First-principles data

tetragonal Ag1 Au1 Cs10 O4 Te2 (I4/mmm) / rMS-RPBEl (remark: doubtful: it includes the strain energy of another functional's geometry) / enthalpy of mixing ΔH_mix from the P4/mmm end members Cs5AgO2Te and Cs5AuO2Te: 0.156 meV atom⁻¹